DFT results

formula, space group, case, method, computed lowest direct band-gap energy E_dir [eV]
C2H18CdN2O12S2, P-1, +1.6% (001) biaxial strain, HSE06+D3, 6.700